First-principles data

1. ordered Zr₀.₅Ti₀.₅N in P-6m2, No. 187: MACE-MPA-0 (machine-learned potential) (remark: without LO-TO splitting) highest phonon wavenumber at q = 0 (without LO–TO splitting) 594 cm-1
2. Ba2 Bi1 O6 Ta1 in R-3, No. 148: DFT (PBEsol) (remark: without LO-TO splitting) highest phonon wavenumber at q = 0 (without LO–TO splitting) 763 cm-1